r2SCAN run on InGaZnO4 in the amorphous state, O atom (neighbours Ga at 1.87 Å (which has 3 O), Zn at 1.98 Å (4 O), Zn at 2.01 Å (4 O), Zn at 2.11 Å (6 O); 2.68 Å from the defect) at an O vacancy (charge +1; the missing O was bonded to 1 In, 1 Ga and 1 Zn; nearest metals Ga at 1.7 Å, Zn at 2.1 Å, In at 2.2 Å, Zn at 2.8 Å and Zn at 3.0 Å) (remark: a learned potential made the glass; this form is never the stable one in HSE06) finished: atomic s spin population ρs in the PAW sphere = 0.004 electrons, p component of the local spin magnetization in the PAW sphere = 0.048 electrons
r2SCAN+rVV10 run on amorphous SiO2 containing 1.4 free OH per nm², reaction Si* + ZrCl4(g) → [1 Zr in Si's place]* + SiCl4(g) at a top Si atom (originally bonded to 4 O), surface unit cell of 1.45 nm² (remark: not checked against measurements; one patch of a glass that a learned potential made; the site is in a strained three-membered ring; the surface is metastable, as it has a lower form) finished: ΔE of the conversion reaction = 0.93 eV
rev-vdW-DF2 run on RuO(chd)* → RuO* + chd* on the Ru(10-11) surface, chd: 1,3-cyclohexadiene (remark: this method puts whole depositions too far uphill) finished: reaction energy at infinite separation of the adsorbed species = -0.20 eV
r2SCAN on r2SCAN+rVV10 geometries run on HfO2(001) (monoclinic, aminated, 3.8 bridging NH2 + 3.8 bridging OH per nm²), intact adsorbed EtSH, adsorbate coverage of 0.95 per nm² (remark: the surface is metastable, as it has a lower form) finished: change in the vacuum energy level from the adsorbate-free to the adsorbate-covered surface = -0.59 eV
r2SCAN + T-matrix run on diamond cubic Si (Fd-3m), Zr on Si's site, neutral, Zr relaxed off the site (remark: not checked against measurements) finished: resonant frequency of phonon–defect scattering = 2.4 THz
PBEsol run on β-Si3N4(0001) with 6.0 F and 6.0 NH per nm², band of the bend of NH bonded to two Si (mixed with the antisymmetric Si-N stretch of NH bonded to two Si; 9 modes per cell), 1.5 nm² supercell (remark: not checked against measurements; rough, from few k-points) finished: absolute IR intensity A per cell (E ∥ surface, both directions summed) = 3100 km/mol